Simulation summary

With DFT-r2SCAN, we obtain for Sc6Rh5Al (space group Immm) an energy of formation of -0.94 eV/atom.

With DFT-r2SCAN, we obtain for Sc3Hf2Co2 (space group #12) a net moment of 0.00 μB/atom.

Calculations on K6CaI8 (space group #225) with r2SCAN + SOC yield a valence spin splitting of 0.00 meV, a valence spin splitting coefficient α of 0.00 eV Å, a conduction spin splitting of 0.00 meV and a conduction spin splitting coefficient α of 0.00 eV Å.

Calculations on C6H6N4S2 (space group P21/c) with r2SCAN+rVV10 yield a shear modulus of 9.0 GPa, a Young's modulus of 23.4 GPa, a Poisson ratio of 0.30, a density of 1.76 g/cm³, a hydrostatic bulk modulus of 18.7 GPa and a universal anisotropy index of 4.3.

With r2SCAN+rVV10, we obtain for YIn3Te4 (space group #166) an electrons per atom (filled shells, Y 4d) of 1.9, an electrons per atom (filled shells, In 5s) of 1.6, a band centre from the Fermi level (filled shells, In 5s) of -4.27 eV, an electrons per atom (filled shells, In 5p) of 1.4, an electrons per atom (filled shells, Te 5s) of 1.7 and a band centre from the Fermi level (filled shells, Te 5s) of -11.43 eV.

With DFT-r2SCAN, we obtain for Ca4MgAu5 (space group #123) an absorption of a small sphere in water (400 to 700 nm) of 36 μm²/μm³ and an absorption of a small sphere in water (700 to 1350 nm) of 5.1 μm²/μm³.

Calculations on Ba2Mg3Pd2 (space group #12) with DFT-r2SCAN yield a width of hyperbolic range of 0.00 eV and a mean interband ε2 from 800 to 2500 nm of 37.

Calculations on YMgPt2P2 (space group #194) with DFT-r2SCAN yield a bulk modulus of 123 GPa.

Calculations on AgAuAl (space group #107) with DFT-r2SCAN yield a states at the Fermi level of 0.23 per eV per atom.

With DFT-r2SCAN, we obtain for Cu4AgBi (space group #216) an interband ε2 (0.5 eV) of 87, an interband ε2 (0.75 eV) of 65, an interband ε2 (1 eV) of 93, an interband ε2 (1.25 eV) of 59, an interband ε2 (1.5 eV) of 23 and an interband ε2 (2 eV) of 18.

With r2SCAN+rVV10, we obtain for RbCl5 (space group #8) an electron mass (along [101]) of 0.55 m_e and an electron mass (along b) of 11 m_e.

Calculations on Cs2GeCl6 (space group #225) with r2SCAN+rVV10 yield an electron density of states mass of 0.61 m_e, an effective density of conduction states at 300 K of 1.2e+19 per cm³, a distance to the next conduction band of 4.26 eV, a hole mass of 2.7 m_e, a hole density of states mass of 9.2 m_e and an effective density of valence states at 300 K of 7e+20 per cm³.